Simulation summary

MS-PBEl run on ZrPd14Sn (space group P4/mmm), neutral oxygen interstitial, supercell size: 32 atoms, reference: pure elements (remark: doubtful: it includes the strain energy of another functional's geometry) finished: E_form = 0.5 eV
vdW-DF2 run on Hf4VC5 (space group R-3m), neutral vacancy on the hafnium sublattice (site 2 of 2), supercell size: 30 atoms, reference: pure elements (remark: doubtful: it includes the strain energy of another functional's geometry) finished: E_form = 6.6 eV
r2SCAN meta-GGA run on Pd2Ni12Ge7 (space group P-6), neutral Ge vacancy (site 3 of 3), 42-atom cell, from the pure elements finished: E_form = 2.4 eV
r2SCAN+rVV10 run on PtNi2B (space group Cmcm), neutral Ni vacancy, 24-atom cell, from the pure elements finished: E_form = 1.1 eV
PET-OMAD-S (machine-learned potential) run on Sc2NiIn (space group P4/mmm), neutral In vacancy, 32-atom cell, from the pure elements finished: E_form = 1.9 eV
DFT-LDA run on In4Ga3As4Sb3 (space group Cm), neutral In vacancy (next to 3 As and 1 Sb), 42-atom cell, from the pure elements (remark: doubtful: it includes the strain energy of another functional's geometry) finished: E_form = 1.8 eV
SOGGA run on Al2TaNbO8 (space group C2), neutral Ta-on-Al antisite (site 2 of 2), 24-atom cell, from the pure elements (remark: doubtful) finished: E_form = 2.9 eV
mBEEF run on MgIrRhAl (space group F-43m), neutral vacancy on the magnesium sublattice, supercell size: 32 atoms, reference: pure elements (remark: doubtful: it includes the strain energy of another functional's geometry) finished: E_form = 3.4 eV
MACE-MPA-0 (machine-learned potential) run on TiWRu3Co3 (space group P4mm), neutral Ti-on-Co antisite (next to 6 Co, 2 Ru, 2 Ti and 2 W), 32-atom cell, from the pure elements finished: E_form = 0.1 eV
HSE06 hybrid DFT run on Sc3Ru2In3 (space group P31m), neutral indium self-interstitial, supercell size: 24 atoms, reference: pure elements (remark: doubtful: it includes the strain energy of another functional's geometry) finished: E_form = 1.7 eV
PET-OMAD-S (machine-learned potential) run on PtTiNb2S8 (space group P3m1), neutral vacancy on the niobium sublattice (site 1 of 2), supercell size: 36 atoms, reference: pure elements (remark: doubtful: it includes the strain energy of another functional's geometry) finished: E_form = 5.2 eV
HSE06 hybrid DFT run on Mn2GeS4 (space group Fd-3m), neutral S vacancy, 28-atom cell, from the pure elements (remark: doubtful: it includes the strain energy of another functional's geometry) finished: E_form = 1.3 eV
optB86b-vdW run on Si2Te, neutral silicon on the tellurium site in a sheet, Si-rich environment, 24 atoms per supercell (remark: doubtful: it includes the strain energy of another functional's geometry) finished: E_form = 1.4 eV
r2SCAN meta-GGA run on Co2N (space group Pbcn), neutral Co vacancy, 24-atom cell, N-rich (remark: doubtful: it includes the strain energy of another functional's geometry) finished: E_form = 0.1 eV
PBEsol+D3(BJ) run on Cs2Hg3Se4 (space group C2/m), neutral cesium self-interstitial, supercell size: 36 atoms, reference: pure elements (remark: doubtful: it includes the strain energy of another functional's geometry) finished: E_form = -0.5 eV
TPSS run on Ge6STe5 (space group Pm), neutral Te vacancy (site 4 of 5), 24-atom cell, from the pure elements (remark: doubtful) finished: E_form = 1.5 eV